Crystal; Symmetry; System; Functional; Remark; Result
amorphous SiO2 surface with an OH density of 4.1 nm⁻²; -; "bis(cyclopentadienyl)ruthenium adsorbed on a full inhibitor layer of trimethoxy(propyl)silane (bound by Si(nPr)(OMe)3 + H* → SiC5H13O2* + CH4O; 2.8 per nm²), less one molecule per cell,, simulation cell cross-section 1.45 nm²"; optB88-vdW//r²SCAN+rVV10; "not checked against measurements; one patch of a glass that a learned potential made; the slab has a lower form"; adsorption energy for molecular (undissociated) adsorption, negative if favorable -0.96 eV
AlN(10-10), with one OH on each top Al and one H on each top N; -; "Cl atom (no bond to the surface; accepting an H bond from N, accepting 2 H bonds from O) of reacted SiCl4 (split into Cl3Si (on O) and Cl (with no bond to the surface)), coverage 1.08 per nm²"; r²SCAN ΔSCF on r²SCAN+rVV10 geometries; "not checked against measurements; the surface is metastable, as it has a lower form; other products may be lower"; "ΔE_B(Cl 2p3/2) relative to Si-bonded Cl in SiCl4 gas -4.45 eV; initial-state contribution to the Cl 2p3/2 core-level shift relative to Cl bonded to Si in gas-phase SiCl4 -3.04 eV; Cl 2p3/2 BE shift due to final-state effects, referenced to Cl bound to Si in SiCl4 vapor -1.41 eV"
wurtzite Al0.83Sc0.17N containing 12.5 at.% gadolinium relative to total cations; -; no applied stress, one quasirandom Al34Sc8Gd6N48 supercell, single-domain homogeneous reversal by way of the h-BN-type structure; r²SCAN+rVV10; not checked against measurements; "polarization switching barrier 163.7 meV per formula unit; ΔE(reversed − initial), same dopant site occupancy -0.6 meV per formula unit"
WC; P-6m2; free-standing 4.97 nm thick (0001) film, 35 atomic layers, both faces W-terminated; r2SCAN meta-GGA; -; N(E_F) 0.152 states/(eV atom)